crystal & functional & E − E$_{start}$ [eV] \\
\hline
Si: the Si(001) surface with 1 C, 1 O and 1 H added, structure 9d1a51 & PBEsol & -1.24 \\
HfO2: monoclinic HfO2 with 2 N and 1 O added, structure 13e186 & PBEsol & 0.32 \\